Compound	Symmetry	System	Functional	Remark	Result
Si(100)-2×1 surface saturated with H–Si–Si–OH dimers, all oriented the same way within a row	-	N atom (in N2, which has no bond to the surface; bonded to N; one of 2 alike) of reacted N2O (split into N2 (with no bond to the surface) and O (on Si)), coverage 0.85 per nm²	r2SCAN ΔSCF on r2SCAN+rVV10 geometries	not checked against measurements; other products may be lower	initial-state contribution to the N 1s core-level shift relative to N bonded to N in gas-phase N₂O 0.41 eV
α-quartz SiO₂	P3₂21	rhenium atom occupying a silicon lattice site (Re_Si), net spin 2 μB at charge +1 and 1 μB at charge 0	DD-r2SCAN	such values missed their lab check	vertical emission energy for radiative capture of an electron by the defect in charge state +1 3.54 eV; vertical defect-to-conduction-band transition energy, initial charge 0 6.55 eV; vertical emission energy for radiative capture of a hole by the defect in charge state 0 4.03 eV; vertical photoionization energy for hole emission from charge state +1 7.04 eV